First-principles data

PBE+D3 run on β-brass (CuZn) in Pm3̄m, cubic finished: bulk modulus = 136 GPa [expt.: bulk modulus 116.2 GPa (298 K, adiabatic)]
PET-OMat, Reuss's bound at 300 K, on a structure that the potential relaxed and DFT didn't run on rock-salt SrO finished: bulk modulus = 79 GPa [expt.: bulk modulus 91 GPa]
r²SCAN0 run on orthorhombic InVO₄ finished: bulk modulus = 96 GPa [expt.: bulk modulus 69 GPa (CrVO4-type)]
PBE+D3 run on B1 CsH finished: bulk modulus = 10 GPa [expt.: bulk modulus 8 GPa (NaCl structure)]